Calculated properties

When a neutral magnesium monovacancy in MgY₂AlN in P4/mmm (pure-element reservoirs, 30-atom supercell) is calculated with MACE-MPA-0 (machine-learned potential), the defect formation energy is 1.89 eV.
We ran GGA-PBEsol on a neutral platinum monovacancy (site 2 of 3) in Co₃Pt₅ in Cmmm (32-site supercell, μ_Co at the Co-rich limit) and found that its defect formation energy is 1.90 eV.
When a neutral yttrium monovacancy in Sr₂YS₃ in P3̄m1 (pure-element reservoirs, 24-atom supercell) is calculated with PET-OMAD-S (machine-learned potential), the defect formation energy is 1.97 eV.
We ran HSE06 hybrid DFT on neutral antisite gallium on the silicon sublattice in Sc₃NiGa₃Si₂ in P31m (pure-element reservoirs, 27-atom supercell) (remark: doubtful: it includes the strain energy of another functional's geometry) and found that its defect formation energy is 0.00 eV.